rev-vdW-DF2 run on trigonal Ag2PbS5Sn (P3m1, trigonal) finished: ΔH_f = -0.26 eV/atom
DFT-PBEsol run on Cl6SnZn, sheet, with the lattice vectors of ZnGeCl6 (remark: doubtful) finished: hole effective mass m_h* harmonically averaged over directions = 1.920 m_0
DFT-r2SCAN run on cubic Fe3Si (Pm-3m, cubic), with the lattice vectors of Fe3Ge (remark: without LO-TO splitting) finished: highest Γ-point phonon frequency = 320 1/cm
DFT-PBE run on tetragonal ClNPt2 (P4_2, tetragonal), +1.5% equibiaxial strain in (001), other strain components zero finished: D(E) averaged from about 0.4 eV below to about 0.4 eV above E_F = 0.622 states/eV per atom, strain energy E_s = 3.148 meV atom⁻¹, half-trace of the in-plane stress tensor (compression negative) = 1.809 GPa
Stillinger-Weber (force field) run on rhombohedral CdSSeZn (R3m, rhombohedral), biaxially strained by +1% in the (0001) plane finished: mean atomic volume = 23.9 Å^3/atom
DFT-PBEsol run on beta-Ti (remark: doubtful: the cell is unstable against strain in DFT) finished: single-crystal elastic constant C11 = 98.82 GPa, single-crystal elastic constant C12 = 121.9 GPa, single-crystal elastic constant C44 = 38.79 GPa
PBE+D3 run on hexagonal CaGa2P2 (P6_3/mmc, hexagonal), biaxially strained by +2.4% in the (0001) plane finished: mean atomic volume = 22.0 Å^3/atom
DFT-PBE run on rhombohedral Cu3Pt2 (R-3m, rhombohedral), biaxially strained by +1% in the (11-20) plane (remark: doubtful) finished: half-trace of the in-plane stress tensor (compression negative) = 3.078 GPa
DFT-PBEsol run on rhombohedral C2TaZr (R-3m, rhombohedral) finished: D(E) averaged from about 0.2 eV below to about 0.2 eV above E_F = 0.283 states/eV per atom, average electron speed at the Fermi level = 7.274 10⁵ m/s
DFT-PBEsol run on tetragonal AuF4Na (I4/mcm, tetragonal), +2% equibiaxial strain in (110), other strain components zero (remark: doubtful) finished: electron effective mass m* = 2.64 m_0
DFT-r2SCAN run on Li5PO (F-43m) finished: hole effective mass m_h* harmonically averaged over directions = 0.412 m_0
DFT-PBEsol run on Mo6PtAl (Pm-3), +0.75% uniaxial strain along [111] finished: mean atomic volume = 15.1 Å^3/atom
CHGNet 0.3.0 (machine-learned potential) run on tetragonal CNZr2 (P4/mmm, tetragonal), [110]–[001] shear strain: +3.6% finished: strain energy E_s = 3.414 meV atom⁻¹, tangential stress = 2.443 GPa
HSE06@PBE run on monoclinic BaO12Sb4Sr (P2/m, monoclinic), [100] axis strained uniaxially by +1.5% finished: calculated smallest valence-to-conduction band gap at the same k-point = 4.610 eV
DFT-PBE run on tetragonal Al2NiRh (P4/mmm, tetragonal) (remark: without LO-TO splitting) finished: highest Γ-point phonon frequency = 345 1/cm
DFT-PBE run on VW2MoSi8 (P4/mmm) finished: ΔH_f = -0.40 eV/atom